Calculations on Sc₃S₄ [C2/m] ((010) biaxial strain, ε = -1.5%) with PET-OMat-S (machine-learned potential) yield a volume of 19.8 Å³/atom.